Computed values

[r²SCAN] Ru3Mn2V (P4/mmm, No. 123): unscreened Drude ħω_p = 3.55 eV, minimum unscreened plasma energy over polarizations = 2.36 eV, first (lowest) plasmon energy = 10.02 eV, solar absorptance of an opaque sample = 36 %, visible light transmittance of a 10 nm film = 9 %, hyperbolic bandwidth = 0.00 eV
[r²SCAN] NaCl-type YbP: unscreened Drude ħω_p = 3.56 eV, first (lowest) plasmon energy = 13.48 eV, solar absorptance of an opaque sample = 55 %, visible light transmittance of a 10 nm film = 56 %, average interband dielectric loss factor ε″ over the 800–2500 nm band = 16
[r²SCAN] Tb2Tl (Pmmn): unscreened Drude ħω_p = 2.01 eV, minimum unscreened plasma energy over polarizations = 1.94 eV, first (lowest) plasmon energy = 11.96 eV, solar absorptance of an opaque sample = 47 %, visible light transmittance of a 10 nm film = 28 %, hyperbolic bandwidth = 0.00 eV
[r²SCAN] Ti4C2As (Cmcm): unscreened Drude ħω_p = 2.70 eV, minimum unscreened plasma energy over polarizations = 2.15 eV, first (lowest) plasmon energy = 20.71 eV, solar absorptance of an opaque sample = 48 %, visible light transmittance of a 10 nm film = 28 %, hyperbolic bandwidth = 0.00 eV
[r²SCAN] InMgCa (P63/mmc, No. 194): unscreened Drude ħω_p = 4.84 eV, minimum unscreened plasma energy over polarizations = 3.69 eV, first (lowest) plasmon energy = 11.13 eV, −Re(ε)/Im(ε) at a wavelength of 633 nm = 0.57, solar absorptance of an opaque sample = 38 %, visible light transmittance of a 10 nm film = 34 %
[r²SCAN] Cu6Zn5Ge (P2/m): unscreened Drude ħω_p = 7.23 eV, minimum unscreened plasma energy over polarizations = 7.07 eV, first (lowest) plasmon energy = 14.00 eV, −Re(ε)/Im(ε) at a wavelength of 633 nm = 1.1, solar absorptance of an opaque sample = 24 %, visible light transmittance of a 10 nm film = 26 %
[r²SCAN+rVV10] AgBaTe2S4 (I-42m, No. 121): unscreened Drude ħω_p = 3.04 eV, minimum unscreened plasma energy over polarizations = 2.82 eV, first (lowest) plasmon energy = 14.70 eV, −Re(ε)/Im(ε) at a wavelength of 633 nm = 0.33, solar absorptance of an opaque sample = 51 %, visible light transmittance of a 10 nm film = 48 %
[r²SCAN] Al11PdLa (C2/m, No. 12): unscreened Drude ħω_p = 5.93 eV, minimum unscreened plasma energy over polarizations = 4.83 eV, first (lowest) plasmon energy = 14.91 eV, −Re(ε)/Im(ε) at a wavelength of 633 nm = 0.95, solar absorptance of an opaque sample = 21 %, visible light transmittance of a 10 nm film = 13 %
[r²SCAN] Ti2MnSi2 (P4/mbm): unscreened Drude ħω_p = 3.10 eV, first (lowest) plasmon energy = 18.66 eV, solar absorptance of an opaque sample = 47 %, visible light transmittance of a 10 nm film = 27 %, hyperbolic bandwidth = 0.00 eV, average interband dielectric loss factor ε″ over the 800–2500 nm band = 33
[r²SCAN] Pd2GdSi2 (I4/mmm, No. 139): unscreened Drude ħω_p = 5.00 eV, minimum unscreened plasma energy over polarizations = 4.14 eV, −Re(ε)/Im(ε) at a wavelength of 633 nm = 0.44, solar absorptance of an opaque sample = 40 %, visible light transmittance of a 10 nm film = 42 %, average interband dielectric loss factor ε″ over the 800–2500 nm band = 28
[r²SCAN] Pt2Mg4Y (P42/mnm, No. 136): unscreened Drude ħω_p = 4.55 eV, minimum unscreened plasma energy over polarizations = 4.16 eV, first (lowest) plasmon energy = 11.64 eV, −Re(ε)/Im(ε) at a wavelength of 633 nm = 0.41, solar absorptance of an opaque sample = 34 %, visible light transmittance of a 10 nm film = 25 %
[r²SCAN] B2 AgSc (Pm-3m, No. 221): unscreened Drude ħω_p = 5.38 eV, first (lowest) plasmon energy = 3.92 eV, extent of the optically clear region above the plasmon energy = 0.00 eV, −Re(ε)/Im(ε) at a wavelength of 633 nm = 0.31, solar absorptance of an opaque sample = 42 %, visible light transmittance of a 10 nm film = 52 %
[r²SCAN] Sr3Sn2Si2 (Immm): unscreened Drude ħω_p = 3.27 eV, minimum unscreened plasma energy over polarizations = 2.35 eV, first (lowest) plasmon energy = 12.10 eV, solar absorptance of an opaque sample = 57 %, visible light transmittance of a 10 nm film = 44 %, hyperbolic bandwidth = 0.00 eV
[r²SCAN] IrHf (P21/m, No. 11): unscreened Drude ħω_p = 4.91 eV, minimum unscreened plasma energy over polarizations = 3.85 eV, first (lowest) plasmon energy = 16.03 eV, solar absorptance of an opaque sample = 44 %, visible light transmittance of a 10 nm film = 25 %, hyperbolic bandwidth = 0.00 eV
[r²SCAN] Ni9Mn2Cr (P4/mmm, No. 123): unscreened Drude ħω_p = 3.84 eV, minimum unscreened plasma energy over polarizations = 3.44 eV, first (lowest) plasmon energy = 7.84 eV, solar absorptance of an opaque sample = 36 %, visible light transmittance of a 10 nm film = 12 %, hyperbolic bandwidth = 0.00 eV
[r²SCAN+rVV10] NbTe3 (P21/m, No. 11): unscreened Drude ħω_p = 3.92 eV, minimum unscreened plasma energy over polarizations = 1.06 eV, first (lowest) plasmon energy = 18.04 eV, solar absorptance of an opaque sample = 54 %, visible light transmittance of a 10 nm film = 33 %, hyperbolic bandwidth = 0.26 eV